Calculated properties

orthorhombic BaIn$_2$Te$_4$ (Ama2) by r²SCAN+rVV10 -> mean atomic volume 38 Å3/atom